Simulation summary

- cubic yttrium oxide, hydrogen–germanium complex (Hᵢ–Ge_Y), charge -1, spin 1/2, on the Y site with 6 O at a mean 2.28 Å, about C1 symmetry, nucleus: O with 1 Ge at 1.92 Å and 3 Y at 2.23 to 2.39 Å, 1.92 Å from the atom with the most spin: HSE06 hybrid DFT (remark: this charge is never the stable one) net p spin on the atom (in its PAW sphere) 0.032 electrons